First-principles data

Compound	Symmetry	Method	Remark	DOS within ~0.2 eV of EF [states/eV per atom]
CaRh2S6	#162	DFT (LDA)	doubtful: the average over energy may be far from the value at the Fermi level itself, and can even change the other way	0.432